Computed values

tetragonal germania, C replacing Ge, at the chemical-potential limit giving the lowest formation energy, Δμ(C) = -1.89 eV, Δμ(Ge) = -3.25 eV (elemental references) | r2SCAN with HSE06 band edges (remark: an unsure finite-size correction; not checked against measurements) | formation energy with Fermi level at valence band top (charge +4) 2.37 eV
boron nitride (BN) in F-43m, no. 216, Al interstitial, atoms exchanged with reservoirs of the pure elements | DFT-HSE06 (remark: a lower state may be missing; the guest may have taken a host atom's site; not converged with the cell's size; not checked against measurements) | formation energy with Fermi level at valence band top (charge -1) 17.21 eV
zinc telluride (ZnTe), Si replacing Te, at the chemical-potential limit giving the lowest formation energy, Δμ(Si) = 0 eV, Δμ(Te) = -1.07 eV (elemental references) | r2SCAN+rVV10 with HSE06 band edges (remark: not checked against measurements) | formation energy with Fermi level at valence band top (charge -1) 2.98 eV | formation energy with Fermi level at valence band top (charge -2) 4.12 eV | formation energy with Fermi level in mid gap 1.79 eV
2H-molybdenum disulphide, W replacing Mo, at the chemical-potential limit giving the lowest formation energy, Δμ(W) = 0 eV, Δμ(Mo) = -0.23 eV (elemental references) | r2SCAN+rVV10 with HSE06 band edges (remark: not checked against measurements) | formation energy with Fermi level at valence band top (charge 0) -0.03 eV | formation energy with Fermi level in mid gap -0.03 eV
α-gallium(III) oxide in R-3c, no. 167, Cr interstitial, optimal growth conditions for doping, Cr at -1.13 eV on a chemical-potential scale where the pure element is 0 | r2SCAN with HSE06 band edges (remark: a lower state may be missing; not checked against measurements) | formation energy with Fermi level at valence band top (charge +2) -3.33 eV
ordered In0.125Al0.875N in Cm, no. 8, Fe replacing In, chemically ordered alloy, μ − μ_element = -0.05 eV for Fe and 0 eV for In | r2SCAN with HSE06 band edges (remark: the defect may not keep this charge in a larger cell; not checked against measurements) | formation energy with Fermi level at valence band top (charge +3) -1.40 eV
rhombohedral Sb2Te3 in R-3m, Mg on Sb's site, in the growth that favours it most, with chemical potentials relative to the elements of -1.96 eV for Mg and -0.19 eV for Sb | r2SCAN+rVV10 with HSE06 band edges + a hydrogenic model with r2SCAN's band mass (remark: an unsure finite-size correction; not checked against measurements) | formation energy with Fermi level at valence band top (charge 0) 0.14 eV
tetragonal perovskite PTO, As interstitial, optimal growth conditions for doping, As at 0 eV on a chemical-potential scale where the pure element is 0 | r2SCAN with HSE06 band edges (remark: a lower state may be missing; not checked against measurements) | formation energy with Fermi level at valence band top (charge +3) -1.38 eV | formation energy with Fermi level at valence band top (charge +2) 0.92 eV | formation energy with Fermi level at valence band top (charge +1) 2.82 eV | formation energy with Fermi level at valence band top (charge 0) 5.08 eV | formation energy with Fermi level at valence band top (charge -1) 6.94 eV | formation energy with Fermi level in mid gap 3.20 eV